Computed values

When Ag substituting for Pd (next to 4 Cu, 4 In and 3 Ni) in PdNiCuIn2 (P3m1) (16.7% Ag) is calculated with HSE03, the DOS near EF (about ±0.4 eV) is 0.379 states/eV per atom.
We ran r2SCAN on a Ge substitutional on Al (13-fold site) in TiFe₂Al₅ intermetallic (I4/mmm) (1 out of 20) (remark: doubtful: the cells may differ in a second way, such as a distortion that only some of them made, so their differences needn't come from the stated change) and found that its DOS near EF (about ±0.4 eV) is 0.479 states/eV per atom, its degree of spin polarisation around EF is -41.20 %, its total spin moment ms of the cell is 16.39 Bohr magnetons and its maximum local spin moment is 2.482 Bohr magnetons.
When the neutral I vacancy in cesium sodium vanadium iodide Cs₂NaVI₆ (P3̄m1) (periodic cell with 30 atoms) is calculated with optPBE-vdW, the DOS near EF (about ±0.4 eV) is 0.385 states/eV per atom, the degree of spin polarisation around EF is 99.81 %, the total spin moment ms of the cell is 7 Bohr magnetons and the maximum local spin moment is 2.234 Bohr magnetons.
We ran PBEsol on As substituting for Ge (next to 1 Ge, 1 Si and 2 Sn) in Sn3Ge3Si4 (Cm) (1 in 9) and found that its DOS near EF (about ±0.4 eV) is 0.216 states/eV per atom.
We ran r²SCAN+D3(BJ) on a Ta substitutional on Hf (next to 2 S, 1 Se and 3 Te) in Hf₃S₂SeTe₃ (Cm) (1 out of 9) and found that its DOS near EF (about ±0.4 eV) is 0.256 states/eV per atom.
When a neutral Ag vacancy (10-fold site) in Ag6ZnSn2 (Immm) (27-atom cell) is calculated with LDA, the DOS near EF (about ±0.4 eV) is 0.355 states/eV per atom.
We ran r2SCAN on Y₄SiSeS₂ (P2/m) and found that its DOS near EF (about ±0.4 eV) is 0.315 states/eV per atom.
We ran LDA on TiZnIn2 (P4/mmm) and found that its DOS near EF (about ±0.4 eV) is 0.440 states/eV per atom.
We ran HISS on the neutral P vacancy in ordered ScP₀.₅As₀.₅ (R3̄m) (periodic cell with 28 atoms) and found that its DOS near EF (about ±0.4 eV) is 0.130 states/eV per atom.
When Chevrel phase Mo₆CaS₈ is calculated with r2SCAN, the DOS near EF (about ±0.4 eV) is 0.515 states/eV per atom.
We ran BEEF-vdW on neutral H in an interstitial position in SrAuZnGa₂ intermetallic (I4̄m2) (periodic cell with 25 atoms) and found that its DOS near EF (about ±0.4 eV) is 0.406 states/eV per atom.
We ran r2SCAN on Sb substituting for Sn in Zr5Sn3C (P63/mcm) (1 in 12) and found that its DOS near EF (about ±0.4 eV) is 0.507 states/eV per atom.